Computed values

compound & space group & case & theory & elastic Debye temperature [K] \\
\hline
Al1 O3 Sc1 & P2$_1$/m, monoclinic & - & HSE06 & 710.8 \\
N1 Nb1 O2 Sr1 & I4/mcm, tetragonal & - & PET-MAD-S 1.6 (machine-learned potential) & 609.0 \\
Ti2ScN & R-3m & on the lattice of Ti2GaN & PBEsol & 543.1 \\
Au1 Nb1 Pd2 & R$\bar{3}$m, rhombohedral & lattice fixed to that of VPd$_2$Au & PBEsol & 305.8 \\
Sn1 Zr2 & I4/mmm, tetragonal & - & PET-MAD-S 1.6 (machine-learned potential) & 301.2 \\
Cd1 Lu6 Si1 Zn4 & Cmmm, orthorhombic & lattice fixed to that of Sc$_6$Zn$_4$CdSi & PBEsol & 267.5 \\
La2 Lu1 Sn2 & Immm, orthorhombic & lattice fixed to that of La$_2$ScSn$_2$ & HSE06 & 253.3 \\
Ca1 Cu1 O2 & Cmmm, orthorhombic & - & PBEsol & 453.6 \\
Nb1 Ni6 Ti5 & Immm, orthorhombic & - & r2SCAN & 340.8 \\
Ca2 N2 Sr1 & P$\bar{3}$m1, trigonal & - & WC & 388.5 \\
C1 Si7 & P$\bar{4}$m2, tetragonal & - & PBEsol & 655.1 \\
Cl4 I2 Rb2 Te1 & I4/m, tetragonal & - & PBEsol & 109.5 \\